HfWSi₄ (C2/m) by PET-MAD-S 1.6 (machine-learned potential) → lowest ω_opt(Γ) (< 0 if imaginary) 143.5 1/cm
Ga (Cmce), +2.4% biaxial strain in the (100) plane by PBEsol → DOS within ~0.2 eV of EF 0.202 states/eV per atom, ΔE vs. the undeformed cell 5.880 meV per atom, avg. in-plane stress (+ = tension) 1.838 GPa
Ba₂ZrMoO₆ (Fm3̄m), -1.2% uniaxial strain along [111] by LDA → DOS within ~0.2 eV of EF 0.375 states/eV per atom, ΔE vs. the undeformed cell 1.357 meV per atom, axial stress under uniaxial loading (tensile positive) -2.783 GPa
SnTiTe₄ (P3̄m1), at 1.5 GPa by r²SCAN+rVV10 → DOS within ~0.2 eV of EF 0.368 states/eV per atom
AlGaSe₂Te (R3m) by PBE+D3(BJ) → ρ 5.578 g/cm^3, average nearest-neighbor distance 2.621 angstrom, unit cell dimension a 3.736 angstrom, c-axis length 28.25 angstrom, average distance from the Al site to its 6 nearest neighbors 2.611 angstrom
InGa₂As₃ (Imm2), +1% biaxial strain in the (010) plane, other dimensions held by PBEsol → lowest ω_opt(Γ) (< 0 if imaginary) 58.91 1/cm
B2 CoFe, -2.4% biaxial strain in the (001) plane by PET-OMat-S (machine-learned potential) (remark: without LO-TO splitting) → top zone-centre optical mode 249 1/cm
Ca₂H₂ClBr (P4mm), -3% biaxial strain in the (001) plane by GW (G0W0 from PBE) → theoretical VBM–CBM gap 6.2 eV
Ba₂TiZrO₆ (P4/mmm), at 3 GPa by rigid-ion Morse (force field) → mean atomic volume 14 A^3/atom
2H-NbS₂, at 0.5 GPa by LDA → theoretical VBM–CBM gap 0.0 eV; vs lab value: NbS2 (2H, P63/mmc) at ambient pressure: band gap 0 eV (a metal, no gap)
WReSeTe₃ (P3m1) by rev-vdW-DF2 → ρ 9.439 g/cm^3, average nearest-neighbor distance 2.662 angstrom, unit cell dimension a 3.537 angstrom, c-axis length 13.51 angstrom, average distance from the Re site to its 6 nearest neighbors 2.615 angstrom
ScInN2 (R-3m) by PBEsol → εs 43